Relaxed structures from a DFT study of interstitial H near the interface of pseudomorphic In0.5Ga0.5P on GaAs(001)

They can include metastable forms and reference structures, such as a clean host or a free molecule. Learned potentials proposed many of the starting structures, and made any amorphous part.

A periodic cell (As48Ga76HIn20P48, charge +1), relaxed in r2SCAN:
193
Lattice="11.3359 0 0 0 11.3359 0 0 0 33.8213" pbc="T T T"
Ga 5.669 0 0.646
Ga 2.836 2.834 0.611
Ga 8.502 2.833 0.612
Ga 0.001 5.668 0.646
Ga 5.669 5.667 0.645
Ga 2.835 8.502 0.612
Ga 8.503 8.501 0.612
Ga 0 11.334 0.645
As 1.407 1.438 2.042
As 7.073 1.439 2.047
As 4.262 4.231 2.047
As 9.93 4.229 2.046
As 1.406 7.108 2.047
As 7.074 7.107 2.045
As 4.261 9.898 2.046
As 9.929 9.897 2.047
Ga 2.832 0.002 3.432
Ga 8.5 0 3.435
Ga 2.835 5.671 3.435
Ga 8.502 5.669 3.431
Ga 0.002 2.832 3.471
Ga 5.668 2.835 3.477
Ga -0.001 8.503 3.477
Ga 5.668 8.502 3.474
As 4.242 1.412 4.873
As 9.916 1.41 4.87
As 1.422 4.257 4.869
As 7.089 4.262 4.873
As 4.246 7.082 4.874
As 9.911 7.078 4.873
As 1.42 9.931 4.873
As 7.085 9.927 4.874
Ga 5.659 0 6.284
Ga 11.331 0.001 6.286
Ga 2.833 2.839 6.282
Ga 8.506 2.836 6.273
Ga 5.669 5.673 6.284
Ga 11.334 5.665 6.277
Ga 2.835 8.511 6.28
Ga 8.497 8.502 6.281
As 1.413 1.422 7.703
As 7.088 1.417 7.687
As 4.255 4.254 7.703
As 9.917 4.253 7.702
As 1.418 7.083 7.688
As 7.081 7.09 7.709
As 4.244 9.925 7.715
As 9.915 9.915 7.704
Ga 2.822 0.012 9.125
Ga 5.685 2.835 9.095
Ga 11.334 2.837 9.106
Ga 2.843 5.687 9.105
Ga 8.501 5.669 9.114
Ga -0.001 8.486 9.095
Ga 5.664 8.507 9.117
Ga 8.483 11.327 9.105
As 4.265 1.446 10.524
As 9.891 1.431 10.518
As 1.405 4.278 10.518
As 7.079 4.256 10.535
As 4.245 7.102 10.546
As 9.914 7.092 10.536
As 1.389 9.905 10.525
As 7.069 9.924 10.546
Ga 8.469 2.816 11.947
Ga 2.884 2.936 11.907
Ga 0.018 5.7 11.943
Ga 5.671 5.681 11.945
Ga 8.49 8.499 11.95
Ga 11.233 11.287 11.904
Ga 5.649 0.004 11.962
Ga 2.83 8.521 11.966
H 2.417 0.412 12.382
As 1.546 1.288 13.258
As 9.902 4.271 13.337
As 7.077 1.406 13.383
As 4.268 4.282 13.394
As 1.425 7.09 13.383
As 7.103 7.064 13.377
As 4.271 9.903 13.415
As 9.892 9.906 13.394
Ga 5.673 2.833 14.785
Ga 2.851 5.697 14.808
Ga 8.498 5.672 14.838
Ga 0.001 8.496 14.785
Ga 5.694 8.476 14.791
Ga 8.473 11.318 14.808
Ga 2.892 11.279 14.922
Ga 11.114 3.056 15.015
As 4.288 1.445 16.247
As 9.914 1.387 16.241
As 1.458 4.243 16.24
As 7.079 4.221 16.224
As 4.274 7.102 16.231
As 9.938 7.101 16.223
As 1.4 9.871 16.246
As 7.079 9.885 16.231
Ga 5.675 5.66 17.636
Ga 11.334 5.678 17.649
Ga 5.682 11.322 17.645
Ga 2.853 2.81 17.696
Ga 8.49 2.835 17.685
Ga 2.848 8.488 17.679
Ga 8.509 8.494 17.67
Ga 0.024 11.317 17.66
P 1.479 1.326 18.97
P 7.149 1.32 18.965
P 4.205 4.329 18.961
P 9.872 4.326 18.956
P 1.485 6.991 18.964
P 7.147 6.993 18.954
P 4.203 9.995 18.96
P 9.869 9.993 18.96
In 0.005 2.829 20.391
In 5.675 2.826 20.387
Ga 2.843 5.657 20.408
Ga 8.506 5.663 20.399
In 0.007 8.494 20.386
In 5.677 8.492 20.383
Ga 2.845 11.324 20.407
Ga 8.513 11.326 20.408
P 4.127 1.422 21.8
P 9.795 1.423 21.802
P 1.555 4.231 21.802
P 7.224 4.232 21.797
P 4.128 7.091 21.799
P 9.794 7.09 21.797
P 1.555 9.898 21.8
P 7.222 9.898 21.799
Ga 2.841 2.826 23.237
Ga 8.508 2.828 23.236
In 0.006 5.662 23.215
In 5.675 5.661 23.214
Ga 2.841 8.494 23.236
Ga 8.508 8.495 23.234
In 0.007 11.328 23.216
In 5.676 11.328 23.215
P 1.54 1.412 24.636
P 7.207 1.413 24.635
P 4.14 4.244 24.634
P 9.807 4.244 24.635
P 1.539 7.081 24.635
P 7.208 7.081 24.634
P 4.139 9.912 24.635
P 9.807 9.911 24.634
In 0.005 2.829 26.067
In 5.673 2.829 26.067
Ga 2.839 5.663 26.051
Ga 8.507 5.663 26.052
In 0.005 8.497 26.067
In 5.673 8.496 26.067
Ga 2.839 11.33 26.052
Ga 8.507 11.331 26.051
P 4.138 1.4 27.471
P 9.806 1.4 27.47
P 1.538 4.26 27.47
P 7.206 4.26 27.471
P 4.138 7.068 27.47
P 9.805 7.068 27.471
P 1.538 9.928 27.471
P 7.206 9.928 27.47
Ga 2.837 2.83 28.867
Ga 8.506 2.83 28.867
In 0.004 5.664 28.919
In 5.672 5.664 28.919
Ga 2.838 8.498 28.867
Ga 8.505 8.498 28.867
In 0.004 11.332 28.919
In 5.672 11.332 28.919
P 1.551 1.441 30.306
P 7.219 1.441 30.305
P 4.122 4.222 30.306
P 9.79 4.222 30.306
P 1.551 7.109 30.305
P 7.219 7.109 30.306
P 4.122 9.89 30.306
P 9.79 9.89 30.306
In 0.002 2.832 31.746
In 5.671 2.832 31.744
Ga 2.836 5.666 31.698
Ga 8.504 5.666 31.699
In 0.002 8.499 31.744
In 5.67 8.5 31.745
Ga 2.836 11.334 31.699
Ga 8.504 11.334 31.698
P 4.191 1.326 33.144
P 9.858 1.325 33.144
P 1.48 4.341 33.144
P 7.147 4.34 33.144
P 4.19 6.994 33.145
P 9.859 6.994 33.144
P 1.479 10.008 33.144
P 7.147 10.009 33.145

A periodic cell (As48Ga76HIn20P48, charge +1), relaxed in r2SCAN:
193
Lattice="11.3359 0 0 0 11.3359 0 0 0 33.8213" pbc="T T T"
Ga 2.847 2.831 0.616
Ga 8.514 2.832 0.616
Ga 5.68 5.665 0.649
Ga 2.846 8.499 0.616
Ga 8.514 8.499 0.616
Ga 0.014 11.331 0.646
Ga 0.011 5.665 0.651
Ga 5.68 11.334 0.651
As 1.42 1.431 2.05
As 9.947 9.893 2.049
As 7.088 1.436 2.054
As 4.277 4.225 2.052
As 9.942 4.225 2.053
As 1.419 7.103 2.053
As 7.087 7.101 2.052
As 4.275 9.893 2.053
Ga 2.849 5.664 3.435
Ga 8.514 5.663 3.44
Ga 2.849 11.333 3.438
Ga 8.522 11.333 3.432
Ga 0.012 2.823 3.475
Ga 5.683 2.832 3.482
Ga 0.013 8.496 3.48
Ga 5.682 8.497 3.478
As 4.262 1.404 4.881
As 9.927 1.405 4.883
As 1.438 4.245 4.868
As 7.105 4.253 4.885
As 4.263 7.069 4.878
As 9.928 7.07 4.881
As 1.435 9.924 4.879
As 7.114 9.92 4.868
Ga 5.705 -0.001 6.273
Ga 2.851 2.834 6.285
Ga 8.517 2.829 6.294
Ga 0.01 5.641 6.274
Ga 5.683 5.663 6.295
Ga 2.849 8.497 6.276
Ga 8.512 8.495 6.285
Ga 0.014 11.331 6.289
As 1.424 1.422 7.711
As 7.1 1.414 7.719
As 4.267 4.243 7.714
As 9.934 4.243 7.72
As 1.438 7.051 7.683
As 7.101 7.08 7.714
As 4.297 9.905 7.682
As 9.925 9.92 7.712
Ga 2.927 0.047 9.056
Ga 5.682 2.833 9.131
Ga 0.032 2.851 9.136
Ga 2.852 5.658 9.127
Ga 8.512 5.664 9.132
Ga 11.299 8.421 9.057
Ga 5.688 8.493 9.127
Ga 8.493 11.314 9.136
As 1.644 9.701 10.331
As 9.881 1.467 10.538
As 4.292 7.057 10.549
As 4.266 1.427 10.566
As 1.423 4.267 10.561
As 7.086 4.257 10.553
As 9.921 7.083 10.566
As 7.076 9.919 10.561
H 0.766 10.584 11.224
Ga 5.674 0.007 11.986
Ga 2.845 2.862 11.965
Ga 8.473 2.871 11.997
Ga 0.002 5.671 11.985
Ga 5.687 5.658 11.986
Ga 2.917 8.429 12.022
Ga 8.483 8.5 11.966
Ga 11.034 0.311 12.302
As 7.085 1.419 13.409
As 4.248 4.266 13.405
As 9.912 4.274 13.407
As 1.419 7.08 13.406
As 7.092 7.083 13.405
As 4.251 9.939 13.406
As 1.457 1.469 13.456
As 9.859 9.901 13.459
Ga 5.665 2.844 14.81
Ga 11.326 2.883 14.848
Ga 0.021 8.506 14.83
Ga 5.668 8.507 14.809
Ga 8.46 0.019 14.896
Ga 2.838 5.676 14.854
Ga 8.501 5.68 14.855
Ga 2.84 11.323 14.876
As 4.263 1.448 16.243
As 9.928 1.451 16.248
As 7.073 4.237 16.239
As 4.265 7.114 16.24
As 9.931 7.116 16.242
As 1.414 4.255 16.261
As 1.405 9.905 16.258
As 7.054 9.896 16.262
Ga 5.67 5.675 17.647
Ga 5.659 0.011 17.661
Ga 11.332 0.013 17.658
Ga 2.836 2.84 17.689
Ga 8.498 2.847 17.687
Ga 11.334 5.686 17.66
Ga 2.84 8.504 17.689
Ga 8.504 8.509 17.688
P 1.473 1.341 18.971
P 7.14 1.342 18.97
P 4.199 4.343 18.968
P 9.864 4.345 18.97
P 1.475 7.012 18.975
P 7.142 7.006 18.968
P 4.193 10.009 18.975
P 9.864 10.011 18.97
Ga 2.833 0.007 20.414
Ga 8.502 0.008 20.411
In 0.001 2.843 20.392
In 5.669 2.843 20.393
Ga 2.837 5.674 20.411
Ga 8.503 5.675 20.411
In 0.002 8.512 20.395
In 5.671 8.508 20.392
P 4.122 1.436 21.808
P 9.791 1.436 21.807
P 1.552 4.244 21.808
P 7.219 4.244 21.809
P 4.124 7.103 21.808
P 9.791 7.104 21.808
P 1.55 9.913 21.812
P 7.219 9.912 21.808
In 0.002 0.007 23.222
In 5.671 0.005 23.219
Ga 2.838 2.839 23.241
Ga 8.506 2.839 23.241
In 0.004 5.674 23.219
In 5.672 5.674 23.221
Ga 2.838 8.507 23.242
Ga 8.506 8.507 23.241
P 1.54 1.423 24.643
P 7.207 1.422 24.642
P 4.139 4.253 24.642
P 9.807 4.254 24.642
P 1.54 7.09 24.643
P 7.208 7.09 24.643
P 4.139 9.921 24.643
P 9.806 9.922 24.643
Ga 2.84 0.003 26.057
Ga 8.507 0.003 26.057
In 0.006 2.838 26.072
In 5.674 2.837 26.071
Ga 2.84 5.671 26.057
Ga 8.508 5.671 26.057
In 0.006 8.506 26.071
In 5.674 8.506 26.072
P 4.141 1.406 27.478
P 9.809 1.406 27.478
P 1.542 4.265 27.478
P 7.21 4.265 27.478
P 4.141 7.074 27.478
P 9.809 7.074 27.478
P 1.542 9.933 27.478
P 7.21 9.933 27.478
In 0.008 0.002 28.924
In 5.676 0.002 28.923
Ga 2.842 2.835 28.872
Ga 8.51 2.835 28.872
In 0.008 5.669 28.923
In 5.676 5.669 28.923
Ga 2.842 8.503 28.871
Ga 8.51 8.503 28.872
P 1.558 1.443 30.313
P 7.226 1.443 30.313
P 4.129 4.224 30.313
P 9.797 4.224 30.312
P 1.559 7.11 30.312
P 7.226 7.111 30.313
P 4.13 9.892 30.312
P 9.797 9.892 30.313
Ga 2.845 -0.001 31.702
Ga 8.512 -0.001 31.703
In 0.01 2.833 31.749
In 5.678 2.833 31.748
Ga 2.844 5.667 31.703
Ga 8.512 5.667 31.703
In 0.01 8.5 31.748
In 5.678 8.502 31.749
P 7.158 4.339 33.15
P 1.491 10.005 33.148
P 4.202 1.324 33.151
P 9.869 1.324 33.151
P 1.49 4.339 33.152
P 4.201 6.992 33.151
P 9.869 6.992 33.151
P 7.158 10.007 33.152

A periodic cell (As48Ga76HIn20P48, net moment 1 μB), relaxed in r2SCAN:
193
Lattice="11.3359 0 0 0 11.3359 0 0 0 33.8213" pbc="T T T"
Ga 2.825 2.828 0.615
Ga 8.492 2.827 0.615
Ga 5.659 5.661 0.647
Ga 2.824 8.495 0.615
Ga 8.493 8.496 0.615
Ga 11.324 11.326 0.644
Ga 11.327 5.661 0.65
Ga 5.659 11.33 0.65
As 1.392 1.428 2.038
As 7.064 1.432 2.049
As 4.253 4.223 2.046
As 9.92 4.221 2.047
As 1.397 7.099 2.049
As 7.063 7.099 2.044
As 4.251 9.889 2.047
As 9.92 9.89 2.047
Ga 2.824 5.658 3.439
Ga 8.487 5.658 3.436
Ga 2.814 11.325 3.433
Ga 8.489 11.325 3.439
Ga 5.655 2.826 3.482
Ga 11.323 2.816 3.475
Ga 5.655 8.49 3.478
Ga 11.323 8.491 3.482
As 4.221 1.401 4.864
As 9.9 1.398 4.876
As 1.411 4.236 4.864
As 7.077 4.252 4.876
As 4.236 7.066 4.876
As 9.899 7.063 4.872
As 1.408 9.916 4.876
As 7.073 9.915 4.872
Ga 2.82 2.823 6.292
Ga 8.486 2.823 6.288
Ga 11.32 5.638 6.272
Ga 5.655 5.657 6.298
Ga 2.82 8.488 6.288
Ga 8.484 8.486 6.284
Ga 5.635 11.323 6.272
Ga 11.318 11.32 6.293
As 1.4 1.405 7.707
As 7.038 1.411 7.679
As 4.237 4.238 7.714
As 9.909 4.235 7.705
As 1.406 7.043 7.679
As 7.071 7.076 7.713
As 4.235 9.909 7.706
As 9.898 9.899 7.701
Ga 5.651 2.821 9.129
Ga 11.321 2.815 9.123
Ga 2.818 5.654 9.13
Ga 8.492 5.652 9.125
Ga 11.317 8.443 9.078
Ga 5.649 8.495 9.124
Ga 2.812 11.323 9.124
Ga 8.441 11.32 9.079
As 9.837 1.408 10.479
As 7.075 4.242 10.546
As 4.241 7.082 10.547
As 9.907 7.071 10.543
As 1.401 9.839 10.48
As 7.066 9.908 10.543
As 4.234 1.407 10.552
As 1.402 4.233 10.552
Ga 11.16 11.166 11.758
Ga 8.486 2.82 11.967
Ga 2.917 2.919 11.965
Ga 5.697 5.7 11.96
Ga 11.33 5.663 11.966
Ga 2.817 8.491 11.968
Ga 8.484 8.486 11.962
Ga 5.659 11.332 11.966
H 0.818 0.798 12.664
As 7.079 1.408 13.389
As 4.303 4.321 13.396
As 9.908 4.252 13.382
As 1.417 7.069 13.39
As 7.097 7.087 13.4
As 4.235 9.926 13.385
As 9.879 9.895 13.386
As 1.766 1.754 13.752
Ga 8.503 0.009 14.822
Ga 5.683 2.851 14.796
Ga 2.846 5.686 14.841
Ga 8.513 5.677 14.833
Ga 0.007 8.509 14.778
Ga 5.672 8.515 14.788
Ga 11.32 2.926 14.878
Ga 2.926 11.323 14.928
As 9.934 1.445 16.23
As 7.09 4.241 16.234
As 4.272 7.127 16.234
As 9.943 7.123 16.229
As 1.409 9.903 16.231
As 7.083 9.912 16.229
As 4.328 1.459 16.285
As 1.416 4.295 16.284
Ga 0.011 0.013 17.634
Ga 5.68 5.683 17.632
Ga 5.722 0.02 17.67
Ga 8.518 2.849 17.675
Ga 2.848 2.853 17.674
Ga 0.016 5.725 17.671
Ga 2.846 8.521 17.676
Ga 8.511 8.516 17.659
P 1.484 1.347 18.957
P 7.177 1.353 18.99
P 4.209 4.355 18.965
P 9.878 4.359 18.964
P 1.49 7.041 18.991
P 7.152 7.015 18.957
P 4.214 10.023 18.963
P 9.873 10.018 18.959
Ga 2.847 0.015 20.396
Ga 8.528 0.014 20.413
In 0.012 2.85 20.375
In 5.679 2.851 20.382
Ga 2.848 5.686 20.405
Ga 8.51 5.683 20.398
In 0.007 8.533 20.394
In 5.68 8.514 20.377
P 4.13 1.446 21.802
P 9.809 1.447 21.811
P 1.559 4.25 21.802
P 7.226 4.253 21.805
P 4.134 7.114 21.807
P 9.796 7.114 21.802
P 1.561 9.929 21.81
P 7.228 9.917 21.802
In 0.013 0.016 23.221
In 5.676 0.01 23.207
Ga 2.842 2.846 23.233
Ga 8.511 2.846 23.233
In 0.007 5.679 23.207
In 5.677 5.679 23.213
Ga 2.843 8.515 23.233
Ga 8.508 8.512 23.234
P 1.545 1.432 24.645
P 7.209 1.427 24.636
P 4.141 4.261 24.639
P 9.809 4.262 24.638
P 1.54 7.096 24.636
P 7.21 7.096 24.641
P 4.142 9.93 24.639
P 9.809 9.929 24.638
Ga 8.505 0.007 26.049
Ga 2.837 5.676 26.05
Ga 2.84 0.008 26.053
In 0.003 2.843 26.067
In 5.671 2.84 26.064
Ga 8.506 5.675 26.051
In 0.003 8.508 26.064
In 5.671 8.509 26.065
P 4.138 1.411 27.475
P 9.804 1.411 27.473
P 1.537 4.27 27.474
P 7.205 4.269 27.473
P 4.136 7.079 27.473
P 9.805 7.079 27.474
P 1.537 9.937 27.473
P 7.205 9.937 27.473
In 5.667 0.001 28.919
In 11.335 0.002 28.918
Ga 2.833 2.837 28.868
Ga 8.501 2.837 28.867
In 5.667 5.67 28.918
In 11.335 5.67 28.919
Ga 2.833 8.505 28.867
Ga 8.501 8.505 28.867
P 1.547 1.444 30.307
P 7.214 1.445 30.307
P 4.118 4.226 30.308
P 9.786 4.225 30.308
P 1.547 7.112 30.307
P 7.215 7.113 30.307
P 4.118 9.893 30.307
P 9.785 9.893 30.307
In 5.662 2.83 31.746
In 11.33 2.83 31.747
Ga 2.828 5.666 31.7
Ga 8.497 5.666 31.7
In 5.662 8.499 31.747
In 11.33 8.497 31.745
Ga 2.829 11.333 31.7
Ga 8.495 11.334 31.699
P 4.183 1.323 33.145
P 9.849 1.322 33.144
P 1.472 4.338 33.145
P 7.14 4.337 33.144
P 4.183 6.991 33.145
P 9.851 6.99 33.146
P 1.472 10.004 33.143
P 7.14 10.006 33.145

A periodic cell (As48Ga76HIn20P48, charge -1), relaxed in r2SCAN:
193
Lattice="11.3359 0 0 0 11.3359 0 0 0 33.8213" pbc="T T T"
Ga 2.834 2.833 0.626
Ga 8.501 2.833 0.627
Ga 2.834 8.502 0.627
Ga 8.502 8.501 0.627
Ga -0.001 -0.001 0.661
Ga 5.666 0.001 0.659
Ga -0.001 5.668 0.66
Ga 5.668 5.668 0.66
As 1.405 1.438 2.055
As 7.071 1.439 2.055
As 4.262 4.228 2.055
As 9.929 4.229 2.056
As 1.405 7.107 2.055
As 7.074 7.106 2.057
As 4.261 9.899 2.055
As 9.93 9.896 2.057
Ga 2.832 -0.001 3.457
Ga -0.001 2.834 3.495
Ga 5.668 2.835 3.498
Ga 2.833 5.668 3.454
Ga 8.501 5.666 3.458
Ga 0.001 8.502 3.499
Ga 5.67 8.506 3.496
Ga 8.496 11.333 3.454
As 4.246 1.408 4.885
As 9.909 1.409 4.879
As 1.42 4.26 4.886
As 7.088 4.26 4.891
As 4.245 7.081 4.879
As 9.914 7.077 4.887
As 1.42 9.928 4.891
As 7.09 9.926 4.892
Ga 5.665 0.002 6.318
Ga 2.834 2.833 6.304
Ga 8.499 2.827 6.309
Ga 5.669 5.684 6.309
Ga 11.334 5.668 6.314
Ga 2.84 8.503 6.309
Ga 8.505 8.498 6.316
Ga 11.319 11.334 6.309
As 1.404 1.418 7.705
As 7.101 1.402 7.724
As 9.917 4.246 7.719
As 4.251 4.261 7.706
As 1.418 7.088 7.719
As 7.08 7.094 7.729
As 4.267 9.9 7.723
As 9.91 9.921 7.729
Ga 0.001 2.836 9.143
Ga 5.682 2.844 9.106
Ga 2.831 5.667 9.144
Ga 8.5 5.67 9.14
Ga 11.332 8.503 9.139
Ga 2.822 11.32 9.104
Ga 5.738 8.558 9.194
Ga 8.445 11.265 9.196
As 9.915 1.404 10.529
As 4.202 1.466 10.453
As 4.266 7.091 10.529
As 7.081 4.248 10.555
As 1.396 4.268 10.56
As 9.901 7.104 10.554
As 1.415 9.919 10.553
As 6.956 10.044 10.684
Ga 8.444 8.559 11.908
Ga 11.325 0.006 11.973
Ga 2.838 2.83 11.964
Ga 8.533 2.838 11.955
Ga 5.661 5.68 11.973
Ga 11.316 5.686 11.963
Ga 2.828 8.471 11.954
Ga 5.247 0.421 12.384
H 4.3 1.389 13.333
As 1.415 1.405 13.384
As 7.191 1.44 13.427
As 4.248 4.268 13.383
As 9.919 4.266 13.39
As 1.414 7.07 13.389
As 7.114 7.076 13.374
As 4.209 9.828 13.429
As 9.915 9.903 13.374
Ga 0 2.827 14.775
Ga 5.673 2.815 14.763
Ga 2.842 5.669 14.819
Ga 8.496 5.662 14.827
Ga 0.003 8.503 14.782
Ga 5.687 8.462 14.788
Ga 2.843 11.323 14.815
Ga 8.545 11.318 14.833
As 4.267 1.435 16.229
As 9.941 1.441 16.237
As 1.411 4.224 16.217
As 7.061 4.236 16.23
As 4.264 7.099 16.236
As 9.931 7.105 16.218
As 1.391 9.902 16.234
As 7.074 9.896 16.216
Ga 5.667 0.001 17.621
Ga 8.496 2.842 17.648
Ga 0.003 5.664 17.613
Ga 5.672 5.667 17.634
Ga 2.826 8.504 17.649
Ga 8.5 8.502 17.649
Ga 11.335 11.332 17.635
Ga 2.841 2.827 17.654
P 1.475 1.331 18.959
P 7.145 1.33 18.952
P 4.194 4.334 18.959
P 9.866 4.336 18.951
P 1.473 6.995 18.951
P 7.143 7.005 18.959
P 4.195 10 18.952
P 9.856 10.002 18.959
Ga 8.499 0 20.387
In 0 2.833 20.362
In 5.669 2.829 20.361
Ga 2.833 5.666 20.385
Ga 8.505 5.669 20.383
In 0 8.499 20.359
In 5.667 8.503 20.366
Ga 2.838 11.334 20.384
P 4.122 1.429 21.797
P 9.789 1.431 21.796
P 1.547 4.235 21.797
P 7.217 4.235 21.792
P 4.12 7.098 21.796
P 9.79 7.099 21.796
P 1.548 9.902 21.793
P 7.213 9.905 21.799
In 5.667 0 23.202
Ga 2.834 2.832 23.222
Ga 8.502 2.834 23.222
In 0 5.667 23.199
In 5.669 5.666 23.196
Ga 2.833 8.501 23.222
Ga 8.502 8.501 23.222
In 0.001 11.334 23.196
P 1.534 1.415 24.632
P 7.203 1.417 24.634
P 4.135 4.25 24.632
P 9.802 4.25 24.633
P 1.534 7.084 24.634
P 7.202 7.083 24.632
P 4.133 9.917 24.634
P 9.803 9.918 24.633
Ga 8.503 -0.001 26.044
Ga 2.835 5.667 26.044
Ga 8.502 5.667 26.045
Ga 2.833 11.335 26.045
In 0 2.833 26.057
In 5.668 2.833 26.059
In 0 8.501 26.058
In 5.668 8.5 26.058
P 4.134 1.404 27.471
P 9.802 1.404 27.471
P 1.534 4.262 27.47
P 7.202 4.262 27.472
P 4.134 7.072 27.471
P 9.802 7.072 27.471
P 1.534 9.93 27.472
P 7.202 9.93 27.471
In -0.001 -0.001 28.919
Ga 2.834 2.833 28.867
Ga 8.502 2.833 28.867
In 0 5.667 28.918
In 5.668 5.667 28.919
Ga 2.834 8.501 28.867
Ga 8.502 8.501 28.867
In 5.668 11.335 28.918
P 1.548 1.443 30.308
P 7.216 1.442 30.309
P 4.12 4.224 30.308
P 9.788 4.223 30.309
P 1.548 7.11 30.308
P 7.216 7.111 30.309
P 4.12 9.891 30.309
P 9.787 9.891 30.309
Ga 2.833 -0.001 31.705
Ga 8.501 -0.001 31.706
Ga 2.834 5.667 31.706
Ga 8.502 5.667 31.706
In 0 2.833 31.753
In 5.668 2.834 31.752
In 0 8.501 31.753
In 5.668 8.501 31.753
P 4.189 1.326 33.148
P 9.857 6.994 33.149
P 1.478 10.009 33.15
P 9.857 1.325 33.15
P 1.478 4.341 33.15
P 7.146 4.341 33.15
P 4.189 6.994 33.15
P 7.146 10.009 33.151

A periodic cell (As48Ga76HIn20P48, charge -1), relaxed in r2SCAN:
193
Lattice="11.3359 0 0 0 11.3359 0 0 0 33.8213" pbc="T T T"
Ga 2.829 2.833 0.625
Ga 8.497 2.832 0.626
Ga 2.83 8.5 0.626
Ga 8.498 8.501 0.626
Ga 5.663 5.666 0.659
Ga 11.332 5.667 0.659
Ga 5.664 11.334 0.658
Ga 11.331 11.335 0.659
As 1.4 1.438 2.055
As 7.069 1.436 2.058
As 4.257 4.227 2.058
As 9.926 4.227 2.056
As 1.401 7.105 2.058
As 7.069 7.105 2.056
As 4.259 9.895 2.055
As 9.925 9.896 2.058
Ga 2.829 11.334 3.449
Ga 5.662 2.831 3.496
Ga 11.33 2.833 3.496
Ga 2.828 5.665 3.456
Ga 8.497 5.666 3.453
Ga 5.664 8.499 3.496
Ga 11.332 8.501 3.497
Ga 8.496 11.333 3.456
As 4.239 1.404 4.885
As 9.909 1.407 4.888
As 1.415 4.256 4.89
As 7.085 4.257 4.886
As 4.242 7.074 4.888
As 9.908 7.074 4.886
As 1.42 9.928 4.884
As 7.084 9.923 4.89
Ga 11.334 -0.001 6.309
Ga 2.827 2.827 6.308
Ga 8.495 2.832 6.308
Ga 5.663 5.664 6.312
Ga 11.327 5.667 6.314
Ga 2.83 8.503 6.306
Ga 8.498 8.496 6.31
Ga 5.658 11.332 6.311
As 1.407 1.417 7.725
As 7.074 1.416 7.715
As 4.246 4.242 7.715
As 9.911 4.247 7.723
As 1.409 7.091 7.715
As 7.079 7.081 7.723
As 4.247 9.911 7.724
As 9.921 9.913 7.715
Ga 5.653 2.822 9.146
Ga 2.823 5.664 9.127
Ga 11.333 8.502 9.149
Ga 2.829 11.334 9.145
Ga 8.495 11.328 9.127
Ga 11.334 2.842 9.151
Ga 8.493 5.662 9.152
Ga 5.673 8.502 9.151
As 9.899 1.417 10.538
As 4.247 7.069 10.538
As 7.093 9.922 10.55
As 4.241 1.41 10.555
As 7.072 4.239 10.561
As 1.419 4.261 10.55
As 9.914 7.084 10.559
As 1.411 9.914 10.565
Ga 2.82 2.818 11.998
Ga 8.493 2.823 11.988
Ga 5.654 5.662 11.983
Ga 11.335 5.666 11.977
Ga 2.819 8.458 11.97
Ga 8.498 8.503 11.981
Ga 5.65 11.324 11.994
Ga 11.289 11.324 11.966
As 7.091 1.401 13.401
As 1.308 1.453 13.35
As 4.235 4.263 13.401
As 9.897 4.269 13.392
As 1.398 7.078 13.409
As 7.096 7.063 13.392
As 4.286 9.817 13.351
As 9.913 9.906 13.409
H 4.166 1.338 13.452
Ga 3.223 0.395 14.429
Ga 8.508 0.001 14.831
Ga 5.66 2.829 14.803
Ga 11.29 2.845 14.805
Ga 2.832 5.677 14.831
Ga 8.517 5.687 14.841
Ga 5.675 8.459 14.804
Ga 0.065 8.569 14.852
As 1.545 10.037 16.105
As 9.928 1.427 16.248
As 1.401 4.226 16.225
As 7.088 4.245 16.223
As 4.249 7.106 16.248
As 9.952 7.132 16.219
As 7.067 9.895 16.224
As 4.307 1.488 16.326
Ga 0.002 5.678 17.622
Ga 5.671 5.668 17.625
Ga 2.778 8.558 17.605
Ga 0.055 11.284 17.572
Ga 2.82 2.846 17.693
Ga 8.5 2.839 17.659
Ga 8.509 8.508 17.655
Ga 5.676 11.326 17.657
P 1.479 7.013 18.942
P 9.875 10.014 18.941
P 1.459 1.327 18.958
P 7.152 1.333 18.969
P 9.866 4.34 18.954
P 4.195 4.35 18.97
P 7.142 7.006 18.954
P 4.187 9.994 18.957
Ga 2.835 0.004 20.381
Ga 8.52 0.002 20.385
In 5.666 2.834 20.365
In 11.334 2.834 20.363
Ga 2.832 5.688 20.385
Ga 8.503 5.672 20.383
In -0.001 8.504 20.35
In 5.664 8.504 20.362
P 4.119 1.433 21.799
P 9.792 1.436 21.804
P 1.549 4.242 21.792
P 7.216 4.239 21.795
P 4.121 7.106 21.805
P 9.79 7.104 21.794
P 1.546 9.905 21.792
P 7.22 9.907 21.791
In 0.004 0 23.198
In 5.67 0 23.193
Ga 2.832 2.839 23.22
Ga 8.501 2.837 23.223
In 0 5.67 23.194
In 5.668 5.669 23.198
Ga 2.832 8.509 23.223
Ga 8.502 8.505 23.219
P 1.535 1.419 24.634
P 7.2 1.418 24.634
P 4.133 4.253 24.635
P 9.801 4.255 24.634
P 1.533 7.087 24.634
P 7.202 7.087 24.633
P 4.134 9.924 24.634
P 9.801 9.921 24.634
Ga 2.834 0.003 26.045
Ga 8.501 0.001 26.043
Ga 2.832 5.67 26.043
Ga 8.501 5.67 26.044
In 5.665 2.834 26.057
In 11.334 2.835 26.056
In 5.666 8.503 26.055
In 11.334 8.503 26.057
P 4.132 1.407 27.475
P 9.8 1.407 27.472
P 1.532 4.264 27.472
P 7.2 4.264 27.472
P 4.132 7.075 27.472
P 9.8 7.074 27.473
P 1.533 9.932 27.472
P 7.2 9.931 27.472
In 5.666 -0.001 28.917
In 11.334 0 28.916
Ga 2.831 2.835 28.867
Ga 8.499 2.835 28.866
In 5.665 5.668 28.916
In 11.333 5.668 28.917
Ga 2.831 8.503 28.866
Ga 8.499 8.502 28.867
P 1.545 1.443 30.31
P 7.213 1.443 30.31
P 4.117 4.225 30.31
P 9.784 4.225 30.31
P 1.545 7.111 30.309
P 7.213 7.111 30.31
P 4.117 9.893 30.31
P 9.785 9.893 30.309
Ga 2.83 -0.001 31.706
Ga 8.498 -0.001 31.704
Ga 2.83 5.668 31.705
Ga 8.498 5.667 31.706
In 5.664 2.833 31.751
In 11.332 2.833 31.752
In 5.664 8.501 31.752
In 11.332 8.501 31.751
P 4.186 1.326 33.151
P 9.853 1.325 33.151
P 1.474 4.341 33.15
P 7.142 4.34 33.151
P 4.185 6.993 33.151
P 9.854 6.994 33.151
P 1.474 10.008 33.151
P 7.143 10.008 33.15
